{"compound": "GaP", "system": "Br diffusing interstitially, q = +1", "method": "HSE06", "remark": "not checked against measurements", "migration energy barrier for 3D percolation [eV]": 1.09}